DFT results

CaPbCl4 (P4/mmm) / optB88-vdW / formation enthalpy: -2.03 eV per atom
CdPbTe$_2$ (Pmc2$_1$) / PET-OMat-S (machine-learned potential) (remark: without LO-TO splitting) / highest Γ-point phonon frequency: 139 1/cm
Ga$_7$P$_3$N$_3$Sb (R3m) / r²SCAN / formation enthalpy: -0.18 eV per atom
ordered GaBr$_{0.75}$Cl$_{0.25}$ (Cm) / HSE06+D3(BJ) / hole effective mass m$_h$* harmonically averaged over directions: 0.229 m_e / ΔH$_{mix}$ relative to GaCl (Cmcm) and GaBr (Cmcm): 1.966 meV/atom